Simulation summary

Task: estimate the HSE06 result for Ir on In's site in InAl3P4 (space group P-43m) (an ordered alloy).
Answer: nearest-neighbour distance dNN of Ir (neighbour: P), charge +2 2.27 Å, distance of the Ir atom from the lattice site, charge +2 0.02 Å, nearest-neighbour distance dNN of Ir (neighbour: P), charge +1 2.29 Å, distance of the Ir atom from the lattice site, charge +1 0.07 Å, nearest-neighbour distance dNN of Ir (neighbour: P), charge 0 2.32 Å and distance of the Ir atom from the lattice site, charge 0 0.01 Å